formula, space group, theory, result
C15 ytterbium dialuminide, -, "MACE-MPA-0 (a learned potential that was trained on PBE), at its own relaxed structure and not DFT's", volume 20.7 Å³ per atom
Cs2AgF4, Cmce, PBE+D3, lattice constant a 14.357 Å; lattice constant b 6.521 Å; lattice constant c 6.521 Å